{"compound": "reaction Mo(PhMe)2(g) + 7 N2H4(g) → Mo(s) + 14 HCN(g) + 15 H2(g)", "method": "r²SCAN+rVV10//rev-vdW-DF2", "remark": "this method missed its lab check, putting depositions too far uphill", "electronic energy of reaction [eV]": 18.77, "Gibbs reaction energy at 200 °C, all gases at 1 bar each [eV]": 0.26, "Gibbs reaction energy at 300 °C, all gases at 1 bar each [eV]": -2.72, "Gibbs reaction energy at 400 °C, all gases at 1 bar each [eV]": -5.75}